Simulation summary

Compound & Symmetry & Case & Theory & Result \\
\hline
Ta3Mo2C3 & I4/mmm & no spin & r²SCAN & mass density 12.93 g/cm3; atomisation energy per atom 7.80 eV/atom; DOS at E$_{F}$ 0.219 per eV per atom \\
orthorhombic Ba2 Sc2 Se5 & Cmcm & - & r²SCAN & mass density 4.90 g/cm3; formation energy with respect to competing phases 99 meV atom⁻¹; atomisation energy per atom 4.84 eV/atom \\
monoclinic O6 Sc3 Tm1 & C2 & - & r²SCAN & mass density 5.35 g/cm3; formation energy with respect to competing phases 14 meV atom⁻¹ \\
Ca2MnNbO6 & P1 & - & r²SCAN & mass density 4.62 g/cm3; formation energy with respect to competing phases 13 meV atom⁻¹; atomisation energy per atom 6.04 eV/atom \\
hexagonal Ga1 Ir4 Mn3 & P$\bar{6}$m2 & - & r²SCAN & mass density 14.85 g/cm3; formation energy with respect to competing phases 126 meV atom⁻¹; atomisation energy per atom 5.49 eV/atom; DOS at E$_{F}$ 0.45 per eV per atom \\
orthorhombic Hf1 O6 Ru1 Zn1 & P2$_{1}$2$_{1}$2$_{1}$ & - & r2SCAN+rVV10 & mass density 7.33 g/cm3; formation energy with respect to competing phases 97 meV atom⁻¹; atomisation energy per atom 5.57 eV/atom; DOS at E$_{F}$ 0.31 per eV per atom \\
Li2IrTeSe5 & P21 & - & r²SCAN & mass density 5.79 g/cm3; formation energy with respect to competing phases 67 meV atom⁻¹; atomisation energy per atom 3.36 eV/atom \\
monoclinic Ag1 Si1 Ta3 & P2$_{1}$/m & - & r²SCAN & mass density 13.37 g/cm3; atomisation energy per atom 6.63 eV/atom; DOS at E$_{F}$ 0.358 per eV per atom \\
Mn2Co4Ga & R-3m & - & r²SCAN & mass density 8.54 g/cm3; formation energy with respect to competing phases 15 meV atom⁻¹; atomisation energy per atom 4.21 eV/atom; DOS at E$_{F}$ 0.60 per eV per atom \\
tetragonal Ru2 Ti1 & I4/mmm & - & r²SCAN & mass density 9.70 g/cm3; formation energy with respect to competing phases 276 meV atom⁻¹; atomisation energy per atom 6.04 eV/atom; DOS at E$_{F}$ 0.93 per eV per atom \\
hexagonal Cs1 F13 Zr3 & P6$_{3}$mc & - & r2SCAN+rVV10 & mass density 4.27 g/cm3; formation energy with respect to competing phases 37 meV atom⁻¹; atomisation energy per atom 5.75 eV/atom \\
orthorhombic Ag2 O3 Sr2 & Pmmn & - & r²SCAN & mass density 5.25 g/cm3; formation energy with respect to competing phases 161 meV atom⁻¹; atomisation energy per atom 4.20 eV/atom \\